First-principles data

1. decomposition of surface-bound CN into carbon and N adatoms on W(110): rev-vdW-DF2 (remark: not checked against measurements) reaction energy (each species adsorbed separately) -0.63 eV
2. decomposition of adsorbed CC(CF3)O to adsorbed CF3CO and adsorbed atomic carbon on the Rh(211) surface: rev-vdW-DF2 (remark: not checked against measurements) reaction energy (each species adsorbed separately) -0.10 eV
3. reaction TiBr* → Ti* + Br* on Si-terminated TiSi(210) (axes b < c < a): RPBE//rev-vdW-DF2 (remark: this method puts whole depositions too far uphill) reaction energy (each species adsorbed separately) 1.06 eV
4. CH3C(N)NC* fragmentation step giving CH3CN* + CN* on an Ir(111) slab: optB88-vdW//rev-vdW-DF2 (remark: not checked against measurements) reaction energy (each species adsorbed separately) 0.46 eV